Ca2AuAs (Fm-3m), (110)-plane biaxial strain: +1.5% / HSE06 hybrid DFT / calculated Eg: 0.30 eV